First-principles data

Calculations on As2 Ge1 K2 (Ibam) (bands: hse06, direction: fastest, kelvin: 300, field: 70, length: 50, deformation: 0.5) with ensemble Monte Carlo (on r²SCAN's valleys corrected by HSE06, with an input set by hand) (remark: with an input chosen by hand, with couplings borrowed from higher states) yield an electron drift velocity v_d at E = 70 kV/cm of 0.11 10⁷ cm/s, an ensemble-averaged electron energy at a field strength of 70 kV/cm of 0.0415 eV, a transient electron drift velocity averaged over the initial 50 nm at 70 kV/cm of 0.11 10⁷ cm/s and a longitudinal electron mobility (∥ E, Monte Carlo) of 16 cm2/V·s.